Calculated properties

Sc2AlF9 (P-3m1) (-1.6% biaxial strain in the (0001) plane) was studied in r²SCAN, where its lattice constant a equals 5.397 Å, its lattice constant c equals 6.887 Å, its density equals 2.752 g/cm³, its mean distance to the nearest neighbour equals 1.882 Å, its shortest distance from F to its first shell of neighbours equals 1.801 Å and its longest distance from F to its first shell of neighbours equals 2.012 Å.
Within r²SCAN+rVV10, Sr2Si3Al5 (P-4m2, No. 115) (remark: doubtful) is found to have a density of states within about 0.2 eV of the Fermi level of 0.369 states/eV per atom.
MoGe2C3 (P3m1, No. 156) was studied in r²SCAN, where its density equals 6.242 g/cm³, its mean distance to the nearest neighbour equals 1.985 Å, its lattice constant a equals 3.204 Å, its lattice constant c equals 8.294 Å and its mean distance from the Ge site to its 4 nearest neighbours equals 1.977 Å.
Within r²SCAN+D3(BJ), InGaSSe (P3m1, No. 156) (+1.5% biaxial strain in the (0001) plane, other dimensions held) is found to have an energy relative to the unstrained cell of 3.689 meV/atom and a mean in-plane stress, positive in tension of 1.452 GPa.